Simulation summary

| crystal | space group | case | functional | result |
|---|---|---|---|---|
| thortveitite-type Y2Si2O7 | - | Ga substituting for Si, 25% Ga-doped | DFT (PBEsol) | total magnetization of the cell 1 Bohr magnetons; largest local spin magnetic moment μ_spin 0.203 Bohr magnetons |
| ordered Sn0.5Ge0.5(0001) slab | R-3m | hydrogen-terminated film, 7.2 Å thick | DFT (PBE) | film thickness t between the outermost non-hydrogen atom centers 4.170 Å; shortest distance between non-H atoms 2.480 Å |